Within r²SCAN+rVV10, monoclinic MnBiO3 (No. 15) (remark: the same as without the splitting, since it is a metal in r²SCAN+rVV10) is found to have a highest phonon at Γ with LO-TO splitting of 558 cm⁻¹. When RbF (Fm-3m) is measured, the bulk modulus is 26.2 GPa (rocksalt, 293 K). Within vdW-DF3-opt2, rock-salt RbF is found to have a bulk modulus of 31 GPa.